{"formula": "Ag2HgSiSe4", "sg": "Pmn21", "xc": "HSE06", "formation energy [eV/atom]": -0.4}
{"formula": "SnGa2Te", "sg": "I-42d", "xc": "HSE06+D3", "formation energy [eV/atom]": -0.2}
{"formula": "LaYO2(O2)", "sg": "Cm", "xc": "r²SCAN0", "formation energy [eV/atom]": -3.2}
{"formula": "Ni8Fe2Ge", "sg": "C2/m", "xc": "r2SCAN", "formation energy [eV/atom]": -0.1}
{"formula": "Ag2BaAs2", "sg": "I4/mmm", "xc": "r2SCAN", "formation energy [eV/atom]": -0.6}
{"formula": "Ru2Dy5Te2", "sg": "Cmce", "xc": "r2SCAN", "formation energy [eV/atom]": -0.9}
{"formula": "pyrochlore calcium pyroantimonate", "xc": "r2SCAN", "formation energy [eV/atom]": -2.3}
{"formula": "Bi2Pt3S2", "sg": "I213", "xc": "r2SCAN", "formation energy [eV/atom]": -0.4}
{"formula": "CdHgMg2S4", "sg": "I-42m", "xc": "r2SCAN", "formation energy [eV/atom]": -1.1}
{"formula": "Tl2SiSe3", "sg": "P-1", "xc": "r²SCAN+rVV10", "formation energy [eV/atom]": -0.5}
{"formula": "Y5Se7", "sg": "C2/m", "xc": "r²SCAN+rVV10", "formation energy [eV/atom]": -2.2}
{"formula": "Fe5B6", "sg": "Cmmm", "xc": "r2SCAN", "formation energy [eV/atom]": -0.2}
{"formula": "Mn2Rb3Cl7", "sg": "I4/mmm", "xc": "r²SCAN+U+rVV10", "formation energy [eV/atom]": -2.0}
{"formula": "Sc2O2Se", "sg": "P63/mmc", "xc": "r2SCAN", "formation energy [eV/atom]": -3.2}
{"formula": "Ge2Se3", "sg": "R-3m", "xc": "r²SCAN+rVV10", "formation energy [eV/atom]": -0.2}
{"formula": "AgGe2As3", "sg": "Cc", "xc": "r2SCAN", "formation energy [eV/atom]": 0.0}
{"formula": "ZnAu2SnSe4", "sg": "I-4", "xc": "HSE06", "formation energy [eV/atom]": -0.3}
{"formula": "In3AuO6", "sg": "C2/m", "xc": "HSE06", "formation energy [eV/atom]": -1.2}
{"formula": "Cu3Hf5", "sg": "P4/mmm", "xc": "r2SCAN", "formation energy [eV/atom]": -0.1}
{"formula": "lanthanum beryllate", "sg": "C2/c", "xc": "r2SCAN", "formation energy [eV/atom]": -3.4}
{"formula": "CrLiGe2O6", "sg": "C2/c", "xc": "r²SCAN+U", "formation energy [eV/atom]": -2.1}
{"formula": "Ni3Y2", "sg": "Cmce", "xc": "r2SCAN", "formation energy [eV/atom]": -0.4}
{"formula": "AgCuIn10S16", "sg": "P-4m2", "xc": "HSE06", "formation energy [eV/atom]": -0.7}
{"formula": "Pb4As3", "sg": "R-3m", "xc": "rev-vdW-DF2", "formation energy [eV/atom]": 0.0}